DFT results

Task: estimate the r2SCAN+rVV10 result for Sr2InBiP (#11).
Answer: interband imaginary permittivity ε″ at 3 eV 12 and interband imaginary permittivity ε″ at 5 eV 7.1